First-principles data

We ran ωB97M-V//r2SCAN+rVV10 on O3 on hydroxylated α-Al2O3(1-102) (4.1 terminal OH, 4.1 bridging OH per nm²) (molecular adsorption, coverage 0.82 nm⁻²) (remark: not checked against measurements) and found that its E_slab+ads − E_slab − E_ads,free is -0.66 eV.
We ran HSE06 on r2SCAN geometries on AlN:S (P63mc, [S] = 3.0×10²¹ cm⁻³, 6.25% of N sites) (periodically repeated neutral dopants, lattice constants fixed at the undoped r2SCAN values, no SOC) (remark: not checked against measurements) and found that its total magnetization per dopant atom is 1 Bohr magnetons, its on-site magnetic moment of sulfur is 0.00 Bohr magnetons and its magnetic moment on the nearest neighbors of S is 0.22 Bohr magnetons.
When an O atom (bonded to 2 Ga and 1 Zn; 2.80 Å from the defect) at an O vacancy (charge +2; the missing O was bonded to 2 Ga and 1 Zn; nearest metals Zn at 2.0 Å, Ga at 2.4 Å, Ga at 3.0 Å, Zn at 3.5 Å and In at 3.6 Å) in amorphous oxide with a metal composition of In:Ga:Zn = 1:4:1 is calculated with r2SCAN (remark: such values missed their lab check; a learned potential made the glass), the ¹⁷O NMR quadrupolar coupling parameter C_Q is 4.93 MHz and the quadrupolar asymmetry parameter η_Q is 0.24.
We ran ωB97M-V/SMD//B3LYP-D4 with no outer waters on the [RuO2(H2PO4)(OH)(H2O)] species in an aqueous medium (trigonal bipyramidal, singlet, ligand bound by 1 phosphoryl O, protonated at phosphoryl O ×2; ligand, in any protonation state: phosphate) (remark: a closed shell was kept, though an open one is lower) and found that its ε_HOMO is -10.312 eV, its lowest unoccupied molecular orbital (LUMO) energy (state may be diffuse) is -2.203 eV, its continuum solvation energy is -125.2 kJ/mol and its total dipole μ_tot is 5.51 D.
When Sc-doped anatase TiO2 (3 Sc substituting for Ti and 1 interstitial Sc per 16 formula units) (most stable configuration found, fully relaxed cell, P1 symmetry, ideal anatase axes with a ≤ b) is calculated with r2SCAN+rVV10 (remark: this method missed its lab check; the cell is polar, so this may be a frozen ferroelectric's response), the fraction of the c-axis ionic permittivity due to the soft mode is 0.13.
When the reaction in which HO2⁻ in water oxidizes the silicon–silicon bond of the Si model cluster SiF3-SiH2F (microsolvated by 3 additional H2O, c(etchant) = 1 mol/L, oxidation in multiple steps) is calculated with DLPNO-CCSD(T)/CBS//B3LYP-D4 plus ωB97M-V/SMD solvation (remark: this method missed its lab check), the Δ‡G at 25 °C (greatest increase from the reactants or any preceding local minimum) is 52.6 kJ/mol and the log10 of the Eyring rate constant per bond (s⁻¹) at 25 °C and 1 M etchant is 3.6.
When one impact of a neutral 5 eV F atom on Si(100)-2×1 fully covered by Br-Si-Si-Br dimers (normal incidence, impact parameter 0.93 Å to Br (2.1 Å above the top) and 0.70 Å to Si (at the top), slab at 0 K, depths below the host's highest atom, negative above it) is calculated with r2SCAN molecular dynamics (remark: one trajectory, not a mean), the slab kinetic energy at 181.6 fs is 1.25 eV and the slab kinetic energy at 517.6 fs is 1.43 eV.
We ran r2SCAN + transition-state theory with r2SCAN vibrations on W_i in tungsten disilicide (WSi2) (I4/mmm) (remark: this method missed its lab check on diffusion in compounds; its lowest form is W on Si's site plus Si interstitial; a lower path may exist) and found that its log10 of the defect diffusivity in the basal plane in cm²/s at 300 °C is -16.3.